DFT results

Crystal	Space group	Functional	Result
LiCa6Ni5N6	Pmmm	r2SCAN	magnetization M 0.0 μ_B/atom
CuZn2O3	P-4m2	r2SCAN	ΔHf -1.3 eV/atom